formula	space group	system	theory	remark	result
HfNb2Pt	P42/mmc	-	PET-OMat-S (machine-learned potential)	-	elastic constant C44 51.81 GPa; Poisson's ratio from the Hill-averaged bulk and shear moduli 0.322; polycrystalline longitudinal sound velocity 4.616 km s⁻¹; polycrystalline transverse sound velocity 2.365 km s⁻¹; elastic Debye temperature θD 299.5 K
Sn3SiGe4	Amm2	+1% biaxial strain in the (100) plane, other dimensions held	DFT-PBEsol	without LO-TO splitting	highest optical phonon frequency at Γ 325 cm-1